Simulation summary

bare Cu(111) surface, (cyclopentadienyl)trimethoxohafnium adsorbed on a full inhibitor layer of acetylacetone (enol) (bound by Hacac → C5H7O2* + ½ H2; 2.7 per nm²), less one molecule per cell,, 1.48 nm² cell
functional: r2SCAN+rVV10
remark: the inhibitors move aside, over an unknown barrier
shortest O–Cu distance between the molecule and the surface (O in the molecule, Cu in the surface): 2.06 Å
shortest Hf–Cu distance between the molecule and the surface (Hf in the molecule, Cu in the surface): 2.89 Å
h(Hf) of the precursor above the uppermost heavy atom of the unperturbed layer: -0.9 Å
net molecular charge in the adsorbed state (Bader partitioning): -0.15 e